Crystal  Case  Method  Remark  O 1s XPS binding energy shift (initial-state approximation) referenced to the mean of all O sites in the defect-free film [eV]  Initial-state O 1s core-level binding energy shift relative to the same atom in the defect-free structure [eV]
amorphous InGaZnO4 of low density (4.75 g/cm³)  O atom (bonded to 2 In and 1 Ga; 3.82 Å from the defect) at interstitial H (charge +1; as a hydroxyl; nearest metals In at 2.5 Å, In at 2.5 Å, Zn at 2.6 Å, In at 2.7 Å and In at 2.7 Å)  r²SCAN  not checked against measurements; a learned potential made the glass; without the cell's charged background, about 0.2 eV higher per unit of positive charge; with the core hole its sign may differ  0.11  0.22